Computed values

formula  method  remark  result
reaction MoCp2Cl2* + BH2* → MoCp2Cl* + BH2Cl* on Mo(110)  rev-vdW-DF2  the barrier may be far too high, as the path may not begin at the reactant's lowest pose  Mo-Cl distance in the transition state (breaking bond) 2.59 Å; Cl-B distance in the transition state (forming bond) 2.69 Å; magnitude of the transition state's imaginary frequency (rigid slab) 121 cm-1; net Bader charge on the adsorbate in the transition state -1.95 e; zero-point correction to the forward barrier 0.04 eV
MoO2Cl* dissociation to MoO2* + Cl* over the hexagonal MoSi2(10-11) surface with Si termination  rev-vdW-DF2  -  Mo-Cl distance in the transition state (breaking bond) 3.30 Å; magnitude of the transition state's imaginary frequency (rigid slab) 87 cm-1; net Bader charge on the adsorbate in the transition state -2.41 e; zero-point correction to the forward barrier -0.01 eV
the reaction MoO2Cl2* + Si* → MoO2Cl* + SiCl* on Si-terminated Mo5Si3(110)  rev-vdW-DF2  -  Mo-Cl distance in the transition state (breaking bond) 4.17 Å; Cl-Si distance in the transition state (forming bond) 2.16 Å; magnitude of the transition state's imaginary frequency (rigid slab) 50 cm-1; net Bader charge on the adsorbate in the transition state -1.77 e; zero-point correction to the forward barrier -0.03 eV
reaction MoO2Cl2* + SiCl3* → MoO2Cl* + SiCl4* on the Si-terminated Mo3Si(110) surface  rev-vdW-DF2  -  Mo-Cl distance in the transition state (breaking bond) 2.86 Å; Cl-Si distance in the transition state (forming bond) 2.80 Å; magnitude of the transition state's imaginary frequency (rigid slab) 60 cm-1; net Bader charge on the adsorbate in the transition state -1.53 e; zero-point correction to the forward barrier -0.01 eV